{"formula": "gaseous YCl⁺", "case": "doublet, cation of: yttrium monochloride", "xc": "ωB97X-D3(BJ)", "d(Y–Cl) [Å]": 2.306}
{"formula": "TS of the silylation YCl3(g) + Si2H6(g) → Y(SiH3)Cl2(g) + SiH3Cl(g)", "case": "singlet path", "xc": "ωB97X-D3(BJ)", "breaking yttrium–chlorine bond distance [Å]": 2.63, "breaking-bond Y-Cl MBO": 0.47, "d(Si–Si) of the breaking bond [Å]": 2.72, "breaking Si···Si Mayer bond order": 0.51, "forming Y–Si bond length [Å]": 2.75, "Mayer bond order between the bond-forming Y and Si atoms": 0.55}